DFT results

With DFT-r2SCAN, we obtain for orthorhombic Sn2InAuBa [Imm2] a theoretical band gap of 0.00 eV. With DFT-HSE06, we obtain for Ca5Al2Si2N8 [Pbcn] a theoretical band gap of 4.01 eV. Calculations on RhPt6Ag [P4/mmm] with DFT-r2SCAN yield a theoretical band gap of 0.00 eV. With DFT-HSE06, we obtain for monoclinic MnMgSb2S4Br2 [C2/m] a theoretical band gap of 2.33 eV. With r2SCAN+rVV10, we obtain for tetragonal Ra2AtBrF2 [P4mm] a theoretical band gap of 4.40 eV. Calculations on orthorhombic RhLi3H6 [Pnma] with DFT-r2SCAN yield a theoretical band gap of 2.88 eV. With DFT-HSE06, we obtain for triclinic C12H16O5 [P-1] a theoretical band gap of 5.27 eV. Calculations on monoclinic Ni3GeS4 [C2] with DFT-HSE06 yield a theoretical band gap of 1.01 eV. With DFT-r2SCAN, we obtain for orthorhombic GaLi3Cs2S4 [Ibam] a theoretical band gap of 3.77 eV. With DFT-HSE06, we obtain for RbWSbO6 [Ima2] a theoretical band gap of 4.41 eV. Calculations on TbDy(PO4)2 [I-4m2] with DFT-HSE06 (remark: 4f levels left out) yield a theoretical band gap of 7.93 eV. Calculations on monoclinic V2Ac3LiO9 [C2] with DFT-HSE06 yield a theoretical band gap of 2.44 eV. With DFT-HSE06, we obtain for Li2VP2O7 [P-1] a theoretical band gap of 4.29 eV. With DFT-r2SCAN, we obtain for LaCoSn [C2/m] a theoretical band gap of 0.00 eV. With DFT-HSE06, we obtain for triclinic Hf2ON2 [P1] a theoretical band gap of 3.10 eV. With DFT-r2SCAN, we obtain for tetragonal Al2Er3 [P42/mnm] (remark: 4f levels left out) a theoretical band gap of 0.00 eV.